Q: What does ωB97M-V//r²SCAN+rVV10 with a CCSD(T) cluster correction give for the etch step (*O)3Si(OH) + HF(g) + HF(g) → (*O)3SiF + HF(g) + H2O(g) (HF replacing OH, with a second HF as the proton's relay) on OH-covered SiO2 (101) surface (α-cristobalite model) with 4.9 (Si-O)3Si-OH groups per nm² (1.63 nm² cell) (remark: not checked against measurements)?
A: The E_coads of both molecules before reaction (negative if bound) is -1.17 eV.

Q: What does HSE06-D3(BJ)//r²SCAN+rVV10 with a ωB97M-V cluster correction give for the etch step (*N)2(*NH)SiCl + HF(g) + H2O(g) → (*N)2SiClF···*NH2 + H2O(g) (HF adding across the Si-N back bond (to *NH), with H2O as the proton's relay) on β-Si3N4(0001) with surface group densities of 6.0 nm⁻² for NH2 and 6.0 nm⁻² for NH (1.50 nm² cell) (remark: not checked against measurements)?
A: The E_coads (both molecules before reaction, negative when bound) is -1.34 eV and the E(adsorbed products) − E(separated reactants) is 0.14 eV.

Q: What does r²SCAN+rVV10 give for the etch step (*Ge)(*GeH)2GeH + HF(g) + H2O(g) → (*GeH)2GeHF + *GeH + H2O(g) (HF breaking the Ge-Ge back bond, with H2O as the proton's relay) on (110) surface of germanium with every outermost atom terminated by a single hydrogen atom (1.36 nm² cell) (remark: not checked against measurements)?
A: The E_coads (both molecules before reaction, negative when bound) is -0.71 eV, the reaction energy from separated reactants to separated products is 0.20 eV, the E(adsorbed products) − E(separated reactants) is 0.10 eV and the energy required to desorb the volatile reaction product is 0.10 eV.